Computed values

Crystal	Symmetry	Method	Volume [Å³/atom]
monoclinic TcNiSi2	C2	r2SCAN meta-GGA	12